| formula | symmetry | method | mean electron effective mass [electron masses] |
|---|---|---|---|
| CdScSbTe | R3m | r2SCAN | 0.54 |
| GaCa2SbO6 | I4/m, tetragonal | r2SCAN | 0.35 |